monolayer GeSe in the SnS structure, under +2% uniaxial strain along the armchair direction, zigzag lattice constant fixed, relaxed from a polar initial structure
functional: DFT-r2SCAN
remark: not checked against measurements
lattice parameter (armchair): 4.848 Å
lattice period along the zigzag axis: 3.753 Å
separation of the two outermost atomic planes: 2.61 Å
armchair component of the polar cation displacement: 0.696 Å
in-plane component of the 2D polarization: 519 pC/m
metal-ion effective charge averaged over its polar off-centering: 4.2 e

monolayer SnTe in the SnS structure, +4% zigzag strain, transverse lattice parameter fixed, optimized from a polar starting geometry
functional: DFT-r2SCAN
remark: not checked against measurements
lattice parameter (armchair): 4.689 Å
lattice period along the zigzag axis: 4.685 Å
separation of the two outermost atomic planes: 2.95 Å
armchair component of the polar cation displacement: 0.341 Å
in-plane component of the 2D polarization: 264 pC/m
metal-ion effective charge averaged over its polar off-centering: 5.3 e

monolayer GeS in the SnS structure, ε_biaxial = +2%, optimised from a polar initial guess
functional: DFT (LDA)
remark: not checked against measurements
lattice parameter (armchair): 4.044 Å
lattice period along the zigzag axis: 3.789 Å
separation of the two outermost atomic planes: 2.41 Å
armchair component of the polar cation displacement: 0.379 Å
in-plane component of the 2D polarization: 368 pC/m
metal-ion effective charge averaged over its polar off-centering: 4.6 e

monolayer SnSe in the SnS structure, ε_biaxial = +4%, optimised from a polar initial guess
functional: DFT (LDA)
remark: not checked against measurements
lattice parameter (armchair): 4.365 Å
lattice period along the zigzag axis: 4.366 Å
separation of the two outermost atomic planes: 2.68 Å
armchair component of the polar cation displacement: 0.290 Å
in-plane component of the 2D polarization: 228 pC/m
metal-ion effective charge averaged over its polar off-centering: 4.7 e

an SnS-type monolayer of SnS, at +4% strain along the armchair axis with the other axis held, relaxed from a polar start
functional: r2SCAN+rVV10
remark: not checked against measurements
lattice parameter (armchair): 4.509 Å
lattice period along the zigzag axis: 3.965 Å
separation of the two outermost atomic planes: 2.92 Å
armchair component of the polar cation displacement: 0.523 Å
in-plane component of the 2D polarization: 386 pC/m
metal-ion effective charge averaged over its polar off-centering: 4.1 e